compound	space group	functional	elastic constant C13 [GPa]	elastic constant C33 [GPa]	elastic constant C44 [GPa]	Poisson's ratio (Hill average)	longitudinal speed of sound in a polycrystal [km/s]	transverse speed of sound in a polycrystal [km/s]
Mo$_{2}$RhNi	P4/mmm, tetragonal	HSE06 hybrid DFT	195.2	432.6	173.1	0.292	6.529	3.537